Computed values

crystal; case; theory; remark; Bader charge of C (with the core hole, counting its charge) [e]; adsorbate's gain of Bader electrons with the core hole (which overstates the charge transfer)
(2×2)-O/Ru(0001) (0.25 ML, hcp hollow); "C atom (in C2H5Zn; bonded to 3 H and C) of the adsorbed product of the step ZnEt2 → ZnEt* + Et*, coverage 0.99 × 10¹⁴ cm⁻²"; r²SCAN on r²SCAN+rVV10 geometries; "the product may have lower forms; the hole is probably overscreened in this small cell"; -1.08; 0.51